Calculated properties

Crystal  Space group  System  Theory  Remark  Result
ordered Ga0.875Al0.125As  F-43m  point defect Hf_Ga, an ordered alloy, on the 24g site with 4 As neighbours at a mean 2.46 Å  DD-RSH-CAM  spin-orbit coupling matters here, and is left out; less sure for a partly filled d or f shell; this method missed its lab check  transition level above valence band (+1/0) 1.35 eV; transition level below conduction band (+1/0) 0.35 eV
reaction chd* → cyclo[CH2CHCHCHCHCH]* + H* on Mo(110) precovered with 1.1 PhMe per nm²  -  1.75 nm² cell, chd: 1,3-cyclohexadiene  harmonic transition-state theory on rev-vdW-DF2  this method missed its lab check on clean surfaces' barriers; any barrier to entering the layer is left out; may be too fast, as any rise to the separated fragments isn't counted  log10 of the reaction probability per collision from the gas (300 °C, if the layer doesn't block it) 0.0